Computed values

crystal  space group  functional  remark  flatness of the equilibrium shape  elongation of the equilibrium shape
Cs2LiPO4  F-43m  r2SCAN  with most of the surface rearranged  1  1